the gas-phase dissociation FeH2(CO) → FeH(CO) + H by r2SCAN-D4//ωB97X-D3(BJ) (remark: not checked against measurements; a ground state's spin is unsure) => bond dissociation energy at 0 K 1.59 eV
Si(100)-(2×1) surface with one OH and one H per dimer and all OH groups aligned on one side of the row, Mo(CO)6 adsorbed, supercell area of 1.18 nm² by r2SCAN+rVV10 => shortest distance from the molecule's O to the surface's Si 3.04 Å
isolated neutral Hf–Bi atom pair, pair energy minus the sum of the isolated-atom energies, lowest state found by scalar-relativistic Hartree-Fock (remark: not checked against measurements) => interaction energy (1 Å apart) 352.6 eV, interaction energy (1.1 Å apart) 229.4 eV
Ga dangling bond (backed by three N) with added OH near the interface of SiO2 on the polar faces of GaN, interface 1 (SiO₂ on Ga-polar GaN(0001)), 0.7 Å into the GaN by HISS (remark: one site in one model; a metastable level in HSE06; a lower structure may be missing; the defect moves or rebonds away from this site; the same calculation in HSE06 missed its lab check) => transition level above valence band of GaN (+2/+1) 3.05 eV